Computed values

formula & system & functional & remark & NQCC C_Q for Ga-71 [MHz] \\
\hline
a-InGaZnO4 (cooling rate 3 K/ps) & Ga atom (bonded to 4 O; 2.43 Å from the defect) at interstitial H (charge -1; as a hydroxyl; nearest metals Ga at 2.4 Å, Zn at 2.5 Å, Zn at 2.6 Å, In at 2.7 Å and In at 2.8 Å) & LAK on r2SCAN geometries & such values missed their lab check; a learned potential made the glass; metals trap two of the electrons, and in HSE06 such forms are almost never as stable as charge +1; includes a lasting rearrangement of the glass & -14.5 \\
amorphous indium gallium oxide with an atomic In:Ga ratio of 1:1 & Ga atom (bonded to 5 O; 3.45 Å from the defect) at interstitial H (charge -1; as H on metal; nearest metals Ga at 1.7 Å, In at 2.0 Å, Ga at 2.7 Å, In at 3.3 Å and In at 3.3 Å) & HSE06 on r2SCAN geometries & such values missed their lab check; a learned potential made the glass; usually not the lowest form at this charge & -18.9 \\
amorphous In-Ga-Zn oxide (In:Ga:Zn = 2:3:1) & Ga atom (bonded to 4 O; 3.15 Å from the defect) at interstitial H (charge -1; as H on metal; nearest metals Zn at 1.6 Å, Ga at 2.6 Å, Ga at 2.7 Å, Ga at 3.1 Å and Ga at 3.1 Å) & LAK on r2SCAN geometries & such values missed their lab check; a learned potential made the glass; usually not the lowest form at this charge & -18.8 \\
amorphous 2:1:1 indium-gallium-zinc oxide & Ga atom (bonded to 5 O; 3.88 Å from the defect) at an O vacancy holding one H (charge -1; as H on metal; the missing O was bonded to 1 In, 1 Ga and 2 Zn; nearest metals In at 1.8 Å, Zn at 2.0 Å, Zn at 2.3 Å, Ga at 2.7 Å and Ga at 3.5 Å) & LAK on r2SCAN geometries & such values missed their lab check; a learned potential made the glass; it may ionize in a larger cell; metals trap two of the electrons, and in HSE06 such forms are almost never as stable as charge +1 & -13.6 \\